Calculated properties

Calculations on Na2H(BH4) (Pmc21, orthorhombic) with HSE06 yield a calculated E_g of 5.3 eV.

With r2SCAN+rVV10, we obtain for Ca3SbN (Pm-3m) a crystal density of 3.77 g/cm^3, an energy relative to competing phases of -136 meV/atom and a cohesive energy per atom of 4.18 eV/atom.

With GGA-PBE, we obtain for KNaSiF6 (P42/mmc) a magnetic moment per atom of 0.0 μB/atom.

With r²SCAN, we obtain for HfFe3Co8Al4 (Pm-3m, cubic) a crystal density of 8.07 g/cm^3, an energy relative to competing phases of 36 meV/atom, a cohesive energy per atom of 4.93 eV/atom and an electronic density of states at the Fermi level N(E_F) of 0.15 per eV per atom.

Calculations on Cd2AuScTe4 (P-3m1) with r²SCAN yield an average volume per atom of 35 Å3/atom.

Calculations on CaScAu2Si2 (P-6m2) with r²SCAN yield an enthalpy of formation of -0.8 eV/atom.

Measurements on FeBr3 (R-3) find a formation enthalpy of -62.8 kcal/mol, or -0.681 eV/atom. Calculations on FeBr3 (R-3c, rhombohedral) with r2SCAN+rVV10 yield an enthalpy of formation of -0.6 eV/atom.

With PBE, from the elastic constants, we obtain for ReNF (I4/m) a polycrystalline longitudinal sound velocity of 3.92 km/s, a polycrystalline transverse sound velocity of 1.95 km/s and an elastic Debye temperature of 262 K.

With GGA-PBE, we obtain for Hf2MoRe3 (P63/mmc, hexagonal) an average volume per atom of 18 Å3/atom.

With r2SCAN+rVV10, we obtain for Rb2ScF5 (P4/mmm, tetragonal) a magnetic moment per atom of 0.0 μB/atom.

Calculations on LaThN2I (Cmcm, orthorhombic) with r²SCAN yield an average volume per atom of 25 Å3/atom.

Calculations on LiMnWCl6 (C2) with r2SCAN+U (remark: the magnetic order is undecided) yield a highest magnetic moment on any atom of 4.49 μB, a J_s of 0.11 T and an energy gain of the FM state over the most stable alternative spin configuration of -4 meV per magnetic atom.